Computed values

Formula & Symmetry & System & Functional & Electron affinity [eV] \\
\hline
AlGa2AsSb2 & P3m1 & (11-20) face, 8.6 Å thick & revPBE & 3.64 \\